Calculated properties

ordered SrS0.8Se0.2 in C2/m / GGA-PBEsol / mean distance from the Sr site to its 6 nearest neighbours: 3.008 Å